Simulation summary

Within DFT (LDA), polar o-Hf0.5Zr0.5O2 with 6.25% of the cations replaced by Ce ((111) film, +2% biaxial strain, Hf15Zr15Ce2O64 SQS cell, homogeneous polarization switching via the tetragonal phase) (remark: the same calculation in r2SCAN+rVV10 missed its lab check; the tetragonal structure is distorted; real films switch at far lower fields) is found to have an Ec (intrinsic, max. path slope, forward) of 10.0 MV/cm and a homogeneous-switching coercive field from the path's steepest slope, backward of 9.1 MV/cm.